HSE06 on r2SCAN geometries gives an In atom (bonded to 6 O at 2.15 to 2.33 Å) in InGaZnO4 (amorphous, quench rate = 270 K/ps) (melt-quench model no. 1, without defects) (remark: such values missed their lab check, which had only other elements; a learned potential made the glass; the sign means little, as η is near 1) a quadrupole coupling C_Q of ¹¹⁵In of 161 MHz.
r2SCAN gives an In atom (bonded to 5 O; 3.21 Å from the defect) at an O vacancy (charge +2; the missing O was bonded to 2 In and 1 Ga; nearest metals In at 2.1 Å, Ga at 2.5 Å, In at 2.6 Å, In at 3.2 Å and In at 3.3 Å) in non-crystalline In-Ga oxide of metal composition In:Ga = 1:1 (remark: such values missed their lab check, which had only other elements; a learned potential made the glass; includes a lasting rearrangement of the glass) a quadrupole coupling C_Q of ¹¹⁵In of 265 MHz and a field-gradient asymmetry η of 0.40.
HSE06 on r2SCAN geometries predicts that an In atom (bonded to 4 O; 3.77 Å from the defect) at an O vacancy (charge 0; the missing O was bonded to 2 In, 1 Ga and 1 Zn; nearest metals Zn at 1.4 Å, In at 2.3 Å, In at 2.4 Å, Ga at 2.4 Å and Zn at 3.5 Å) in amorphous InGaZnO_x (In/Ga/Zn molar ratio 2/1/1) (remark: such values missed their lab check, which had only other elements; a learned potential made the glass; it may ionize in a larger cell) has a quadrupole coupling C_Q of ¹¹⁵In of -234 MHz.
r2SCAN predicts that an In atom (bonded to 5 O; to 6 O without the defect; 2.46 Å from the defect) at an O vacancy (charge 0; the missing O was bonded to 3 In and 1 Ga; nearest metals Ga at 1.7 Å, In at 2.2 Å, In at 2.5 Å, In at 2.6 Å and Zn at 3.1 Å) in amorphous In-Ga-Zn oxide (In:Ga:Zn = 1:3:2) (remark: such values missed their lab check, which had only other elements; a learned potential made the glass) has a quadrupole coupling C_Q of ¹¹⁵In of 186 MHz and a field-gradient asymmetry η of 0.84.
LAK on r2SCAN geometries gives an In atom (bonded to 5 O; 3.86 Å from the defect) at interstitial H (charge -1; as H on metal; nearest metals In at 1.8 Å, In at 2.2 Å, Zn at 2.4 Å, In at 2.5 Å and In at 3.1 Å) in amorphous InGaZnO_x (In/Ga/Zn molar ratio 4/2/3) (remark: such values missed their lab check, which had only other elements; a learned potential made the glass; usually not the lowest form at this charge) a quadrupole coupling C_Q of ¹¹⁵In of -126 MHz.
LAK on r2SCAN geometries predicts that an In atom (bonded to 5 O; to 6 O without the defect; 2.48 Å from the defect) at an O vacancy holding two H (charge +2; as one H on metal and a hydroxyl; the missing O was bonded to 2 In and 1 Zn; nearest metals Zn at 1.9 Å, In at 2.0 Å, In at 2.3 Å, In at 3.2 Å and In at 3.4 Å) in non-crystalline In-Zn oxide of metal composition In:Zn = 1:1 (remark: such values missed their lab check, which had only other elements; a learned potential made the glass) has a quadrupole coupling C_Q of ¹¹⁵In of 254 MHz.
LAK on r2SCAN geometries gives an In atom (bonded to 5 O at 2.05 to 2.29 Å) in amorphous InGaZnO_x (In/Ga/Zn molar ratio 3/1/1) (melt-quench model no. 1, without defects) (remark: such values missed their lab check, which had only other elements; a learned potential made the glass) a quadrupole coupling C_Q of ¹¹⁵In of 151 MHz.
r2SCAN gives an In atom (bonded to 5 O; 3.64 Å from the defect) at interstitial H (charge +1; as a hydroxyl; nearest metals In at 2.9 Å, In at 2.9 Å, In at 2.9 Å, In at 3.1 Å and In at 3.1 Å) in amorphous In2O3 (remark: such values missed their lab check, which had only other elements; a learned potential made the glass) a quadrupole coupling C_Q of ¹¹⁵In of 104 MHz and a field-gradient asymmetry η of 0.52.
LAK on r2SCAN geometries gives an In atom (bonded to 5 O at 2.10 to 2.18 Å) in amorphous In-Zn oxide (In:Zn = 2:1) (defect-free, quenched sample 2) (remark: such values missed their lab check, which had only other elements; a learned potential made the glass) a quadrupole coupling C_Q of ¹¹⁵In of -107 MHz.
LAK on r2SCAN geometries gives an In atom (bonded to 5 O; 3.66 Å from the defect) at an O vacancy (charge 0; the missing O was bonded to 1 In, 1 Ga and 1 Zn; nearest metals Ga at 1.6 Å, Zn at 1.6 Å, In at 2.0 Å, In at 3.5 Å and Ga at 3.6 Å) in amorphous InGaZnO_x (In/Ga/Zn molar ratio 2/1/2) (remark: such values missed their lab check, which had only other elements; a learned potential made the glass) a quadrupole coupling C_Q of ¹¹⁵In of -214 MHz.
HSE06 on r2SCAN geometries predicts that an In atom (bonded to 6 O at 2.11 to 2.34 Å) in amorphous InGaZnO_x (In/Ga/Zn molar ratio 5/1/3) (melt-quench model no. 4, without defects) (remark: such values missed their lab check, which had only other elements; a learned potential made the glass) has a quadrupole coupling C_Q of ¹¹⁵In of -190 MHz.
LAK on r2SCAN geometries predicts that an In atom (bonded to 5 O at 2.08 to 2.16 Å) in amorphous In-Ga-Zn oxide (In:Ga:Zn = 1:1:2) (defect-free, quenched sample 3) (remark: such values missed their lab check, which had only other elements; a learned potential made the glass) has a quadrupole coupling C_Q of ¹¹⁵In of 107 MHz.
LAK on r2SCAN geometries predicts that an In atom (bonded to 5 O and 1 H; to 6 O without the defect; 1.96 Å from the defect) at an O vacancy holding two H (charge 0; as two H on metals; the missing O was bonded to 3 In and 1 Ga; nearest metals Ga at 1.9 Å, In at 2.2 Å, In at 2.3 Å, In at 2.5 Å and In at 3.4 Å) in non-crystalline In-Ga oxide of metal composition In:Ga = 2:1 (remark: such values missed their lab check, which had only other elements; a learned potential made the glass) has a quadrupole coupling C_Q of ¹¹⁵In of -213 MHz.
r2SCAN gives an In atom (neighbours O at 2.13, 2.14, 2.17, 2.27 and 2.34 Å; H at 1.85 Å; nearest metal In at 3.15 Å; 1.84 Å from the defect) at interstitial H (charge -1; as H on metal; nearest metals In at 1.8 Å, In at 1.9 Å, Zn at 3.1 Å, In at 3.3 Å and Ga at 3.3 Å) in amorphous InGaZnO_x (In/Ga/Zn molar ratio 4/1/1) (remark: such values missed their lab check, which had only other elements; a learned potential made the glass; usually not the lowest form at this charge) a quadrupole coupling C_Q of ¹¹⁵In of 291 MHz and a field-gradient asymmetry η of 0.16.
HSE06 on r2SCAN geometries predicts that an In atom (bonded to 6 O; 3.31 Å from the defect) at an O vacancy holding one H (charge -1; as H on metal; the missing O was bonded to 4 In; nearest metals In at 1.7 Å, In at 1.9 Å, In at 2.2 Å, In at 3.1 Å and In at 3.7 Å) in amorphous In-Ga-Zn oxide (In:Ga:Zn = 10:1:1) (remark: such values missed their lab check, which had only other elements; a learned potential made the glass; it may ionize in a larger cell; metals trap two of the electrons, and in HSE06 such forms are almost never as stable as charge +1) has a quadrupole coupling C_Q of ¹¹⁵In of 163 MHz.
r2SCAN predicts that an In atom (bonded to 6 O at 2.12 to 2.30 Å) in non-crystalline In-Ga oxide of metal composition In:Ga = 3:1 (melt-quench model no. 1, without defects) (remark: such values missed their lab check, which had only other elements; a learned potential made the glass) has a quadrupole coupling C_Q of ¹¹⁵In of -120 MHz and a field-gradient asymmetry η of 0.30.
r2SCAN with semicore states gives an In atom (bonded to 6 O at 2.09 to 2.47 Å) in amorphous In-Ga-Zn oxide (In:Ga:Zn = 1:2:1) (defect-free, quenched sample 3) (remark: such values missed their lab check, which had only other elements; a learned potential made the glass; the sign means little, as η is near 1) a quadrupole coupling C_Q of ¹¹⁵In of 137 MHz.